DFT results

## C on Si's site near the interface of nitrided SiO2 on the polar faces of 4H-SiC, in amorphous SiO2, 1.9 Å from interface 2 (nitrided SiO2 on C-face 4H-SiC(000-1)), site bonded to 4 O
TASK results
remark: one site in one model; the same calculation in HSE06 missed its lab check
transition level above valence band of 4H-SiC (+1/0): 0.27 eV

## a Si vacancy near the interface of Al2O3 on 4H-SiC(0001), 0.8 Å into the 4H-SiC from interface 1, the Si face, (0001), of 4H-SiC against Al2O3, at a site bonded to 3 C + 1 O
r²SCAN results
remark: one site in one model; a metastable level in HSE06; the defect moves or rebonds away from this site; a broken-symmetry spin state; the same calculation in HSE06 missed its lab check
transition level above valence band of 4H-SiC (+1/0): 1.72 eV